First-principles data

SbC2H5Cl2 in P-1 by r2SCAN+rVV10 -> calculated density 2.65 g cm⁻³, energy relative to the most stable decomposition products 65 meV atom⁻¹, energy of cohesion 3.64 eV atom⁻¹
Li5TcO6 in C2/m by DFT-r2SCAN -> calculated density 3.75 g cm⁻³, energy relative to the most stable decomposition products -86 meV atom⁻¹, energy of cohesion 4.59 eV atom⁻¹
Ba2BiF in I4/mmm by DFT-r2SCAN -> calculated density 6.11 g cm⁻³, energy relative to the most stable decomposition products 80 meV atom⁻¹, energy of cohesion 4.05 eV atom⁻¹
HfFeInAl4 in P4/mmm by DFT-r2SCAN -> calculated density 6.41 g cm⁻³, energy of cohesion 4.23 eV atom⁻¹, N(EF) 0.44 per eV per atom
Rb2KFeF5 in Pccn by r2SCAN+U -> calculated density 3.43 g cm⁻³, energy relative to the most stable decomposition products 104 meV atom⁻¹
LiSc2NbC2 in R-3m by DFT-r2SCAN -> calculated density 3.68 g cm⁻³, energy relative to the most stable decomposition products 48 meV atom⁻¹, N(EF) 0.50 per eV per atom
CsTaWO6 in Imma by DFT-r2SCAN -> calculated density 7.03 g cm⁻³, energy of cohesion 6.46 eV atom⁻¹
BaCuN in C2/c by DFT-PBE -> calculated density 5.65 g cm⁻³, energy relative to the most stable decomposition products -29 meV atom⁻¹, energy of cohesion 3.93 eV atom⁻¹, N(EF) 0.03 per eV per atom
α-NaVO3 in C2/c by DFT-r2SCAN -> calculated density 2.93 g cm⁻³, energy relative to the most stable decomposition products -63 meV atom⁻¹, energy of cohesion 5.36 eV atom⁻¹ [observed: density = 2.91 g/cm³ (α, monoclinic, single crystal, calculated from measured cell, X-ray density)]
Bi3O3ClF2 in Pmn21 by DFT-PBE -> calculated density 7.89 g cm⁻³, energy of cohesion 3.92 eV atom⁻¹
delta2-MoN by DFT-PBE -> calculated density 9.08 g cm⁻³, energy of cohesion 6.18 eV atom⁻¹, N(EF) 0.47 per eV per atom [observed: MoN (hexagonal): density = 9.18 g/cm³ (theoretical (full) density)]
Li2FeSe2 in Ibam by r2SCAN+rVV10 -> calculated density 4.08 g cm⁻³, energy relative to the most stable decomposition products 44 meV atom⁻¹, energy of cohesion 3.67 eV atom⁻¹
ThRu3Be2 in P6/mmm by DFT-PBEsol -> calculated density 10.56 g cm⁻³, N(EF) 1.11 per eV per atom
SrNi4Sn2 in I4/mcm by DFT-r2SCAN -> calculated density 7.84 g cm⁻³, energy relative to the most stable decomposition products 17 meV atom⁻¹, energy of cohesion 4.13 eV atom⁻¹, N(EF) 0.66 per eV per atom
KLaF4 in I41/amd by r2SCAN+rVV10 -> calculated density 4.20 g cm⁻³, energy of cohesion 5.48 eV atom⁻¹
La3Mg in Pm-3m by DFT-PBE -> calculated density 5.43 g cm⁻³, energy relative to the most stable decomposition products 33 meV atom⁻¹, energy of cohesion 3.58 eV atom⁻¹, N(EF) 1.36 per eV per atom
Gd2CuO4 in I4/mmm by DFT-r2SCAN -> calculated density 8.22 g cm⁻³, energy relative to the most stable decomposition products -1 meV atom⁻¹, energy of cohesion 6.20 eV atom⁻¹
TmAu3 in Cmcm by DFT-PBE -> calculated density 16.02 g cm⁻³, energy relative to the most stable decomposition products 24 meV atom⁻¹, N(EF) 0.39 per eV per atom
U2Fe3Si5 in Ibam by DFT-r2SCAN -> calculated density 8.69 g cm⁻³, energy relative to the most stable decomposition products -14 meV atom⁻¹, energy of cohesion 5.25 eV atom⁻¹, N(EF) 0.65 per eV per atom
BiTeF in R-3m by r2SCAN+rVV10 -> calculated density 7.43 g cm⁻³, energy relative to the most stable decomposition products 83 meV atom⁻¹, energy of cohesion 3.23 eV atom⁻¹
LiScIrSb in F-43m by DFT-PBE -> calculated density 9.05 g cm⁻³, energy relative to the most stable decomposition products -10 meV atom⁻¹, energy of cohesion 4.72 eV atom⁻¹
Ag3FeCl6 in C2/m by r2SCAN+rVV10 -> calculated density 4.48 g cm⁻³, energy relative to the most stable decomposition products 36 meV atom⁻¹, energy of cohesion 3.06 eV atom⁻¹
Cu2(CO3)Br2 in P2/c by r2SCAN+rVV10 -> calculated density 4.63 g cm⁻³, energy relative to the most stable decomposition products 70 meV atom⁻¹, energy of cohesion 4.27 eV atom⁻¹
CuAs2O4 in P42/mbc by DFT-r2SCAN -> calculated density 4.41 g cm⁻³, energy relative to the most stable decomposition products -6 meV atom⁻¹, energy of cohesion 4.13 eV atom⁻¹ [observed: density = 4.49 g/cm³ (trippkeite, single crystal)]
defect chalcopyrite CdIn2Te4 by DFT-r2SCAN -> calculated density 5.56 g cm⁻³, energy relative to the most stable decomposition products -18 meV atom⁻¹, energy of cohesion 2.65 eV atom⁻¹ [observed: density = 5.9 g/cm³ (defect chalcopyrite)]
Sr2ClF3 in P-3m1 by DFT-r2SCAN -> calculated density 4.24 g cm⁻³, energy relative to the most stable decomposition products 63 meV atom⁻¹
HoRu2Ge2 in I4/mmm by DFT-PBE -> calculated density 9.54 g cm⁻³, energy relative to the most stable decomposition products -56 meV atom⁻¹, N(EF) 0.54 per eV per atom
BeAl2C2 in I-42d by DFT-r2SCAN -> calculated density 2.89 g cm⁻³, energy relative to the most stable decomposition products -4 meV atom⁻¹, energy of cohesion 5.49 eV atom⁻¹
TlTaN2Br6 in Cm by r2SCAN+rVV10 -> calculated density 5.31 g cm⁻³, energy of cohesion 3.76 eV atom⁻¹
Co5Ru6Ga9 in R-3m by DFT-PBE -> calculated density 9.68 g cm⁻³, energy relative to the most stable decomposition products 43 meV atom⁻¹, energy of cohesion 4.68 eV atom⁻¹, N(EF) 0.80 per eV per atom
TlCuZn2Te4 in I-42m by r2SCAN+rVV10 -> calculated density 6.41 g cm⁻³, energy relative to the most stable decomposition products 34 meV atom⁻¹, energy of cohesion 2.81 eV atom⁻¹
CeFeSi in P4/nmm, no spin by DFT-r2SCAN -> calculated density 6.84 g cm⁻³, energy of cohesion 4.88 eV atom⁻¹, N(EF) 1.138 per eV per atom